DFT results

Task: estimate the HSE06 hybrid DFT result for ZnSr4Ba (space group P4/mmm, tetragonal).
Answer: average DOS within approximately ±0.4 eV of the Fermi level 1.020 states/eV per atom

Task: estimate the HSE06 hybrid DFT result for the (100) surface of Sr2Ca2Mg (space group I4/mmm) (8.3 Å film) (remark: doubtful: it includes the strain energy of another functional's geometry).
Answer: surface energy per unit area 0.50 J/m^2

Task: estimate the HISS result for Mg2C3(001) surface (space group Pnnm, orthorhombic) (9.3 Å thick layer).
Answer: calculated smallest direct gap 1.950 eV

Q: What does HSE12s give for a S-for-F substitution (SF) (2-fold site) in CoYF5 (space group C2/c, monoclinic) (substituted fraction x = 1/20)?
A: The calculated occupied-unoccupied gap is 2.486 eV, the total spin magnetic moment of the cell is 13 μ_B and the max. atomic spin moment m_s is 2.794 μ_B.

Q: What does r2SCAN meta-GGA give for NiRu2(001) surface (space group Cmcm, orthorhombic) (8.4 Å thick layer)?
A: The workfunction is 5.11 eV.

Task: estimate the PET-OMat-S (machine-learned potential) result for Bi2PdRuHf2(010) surface (space group I-42d, tetragonal) (4.5 Å thick layer).
Answer: surface energy per unit area 1.07 J/m^2

Q: What does optB88-vdW give for a neutral Mo vacancy (site 1 of 5) in Nb3Mo5CN7 (space group Pm) (32-atom cell, from the pure elements) (remark: doubtful: it includes the strain energy of another functional's geometry)?
A: The defect formation enthalpy ΔH_f is 3.44 eV.

Task: estimate the r2SCAN meta-GGA result for a neutral O-site vacancy (VO) (site 4 of 4) in TiWO4 (space group P21, monoclinic) (24-site supercell, all Δμ = 0 relative to the elemental phases).
Answer: defect formation enthalpy ΔH_f 5.06 eV

Task: estimate the PBEsol+DMFT result for Cu6Pd5Fe(001) surface (space group Immm, orthorhombic) (5.7 Å thick layer).
Answer: largest persistent d-electron local moment in the paramagnet 2.777 μ_B and max. d-shell μ_inst 2.892 μ_B

Q: What does GGA-PBEsol give for Fe5Ni7 (space group Cmmm)?
A: The volume per atom is 10.7 Å^3/atom.

Task: estimate the r2SCAN meta-GGA result for Ca substituting for La in LaYO3 (space group Imma) (1 in 6).
Answer: total spin magnetic moment of the cell 1 μ_B and max. atomic spin moment m_s 0.565 μ_B

Q: What does HSE06 hybrid DFT give for GaAlInN3 (space group Cc)?
A: The median of the optical transition energies is 8.344 eV.